B2GP-PLYP-D3(BJ)//ωB97X-D3(BJ) predicts that the OAc⁻ + Sn(OAc) fragmentation channel in DEA to gaseous Sn(OAc)2 (remark: not checked against measurements) has a thermodynamic energy threshold E_thr at 0 K of 1.02 eV.

CCSD(T)//ωB97X-D3(BJ) gives dissociative ionization of gas-phase ZrCl3Br by electron impact to give ZrCl3⁺ + Br + 2e⁻ (remark: not checked against measurements) a thermodynamic energy threshold E_thr at 0 K of 12.08 eV.

B2GP-PLYP-D3(BJ)//ωB97X-D3(BJ) gives dissociative electron attachment to gas-phase CO(OH)2 yielding HOCO2⁻ + H (parent molecule: carbonic acid) (remark: not checked against measurements) a thermodynamic energy threshold E_thr at 0 K of 0.95 eV.

CCSD(T)//ωB97X-D3(BJ) gives the gas-phase ion-pair formation e⁻ + CuCl(OH2) → CuCl⁻ + H2O⁺ + e⁻ (remark: not checked against measurements) a thermodynamic energy threshold E_thr at 0 K of 12.51 eV.

PBE0-D3(BJ)//ωB97X-D3(BJ) gives the gas-phase dissociative electron attachment e⁻ + CuCp(PH3) → Cu(PH3)⁻ (as loosely held pieces) + Cp (remark: not checked against measurements) a thermodynamic energy threshold E_thr at 0 K of 2.68 eV.

PBE0-D3(BJ)//ωB97X-D3(BJ) predicts that dissociative electron capture by gaseous CrBr4 to give CrBr3 + Br⁻ (remark: not checked against measurements) has a thermodynamic energy threshold E_thr at 0 K of -1.39 eV.

PBE0-D3(BJ)//ωB97X-D3(BJ) predicts that the ionizing electron–Co(SiH3)(CO)3 collision in the gas phase that yields the Co(CO)3 cation, a neutral SiH3 fragment and 2 free electrons (remark: not checked against measurements; the double hybrid and the other functionals disagree) has a thermodynamic energy threshold E_thr at 0 K of 9.17 eV.

CCSD(T)//ωB97X-D3(BJ) gives the gas-phase ion-pair formation e⁻ + Et2S → CH3CH2SCH2CH2⁺ (rearranged) + H⁻ + e⁻ (parent molecule: diethyl sulfide) (remark: not checked against measurements) a thermodynamic energy threshold E_thr at 0 K of 9.67 eV.